[HSE06] Ba2GeF8 (C2/m): calculated lowest direct band-gap energy E_dir = 7.449 eV
[r2SCAN] Pt4Zr3Ge4 (Immm): calculated VBM–CBM gap = 0.0 eV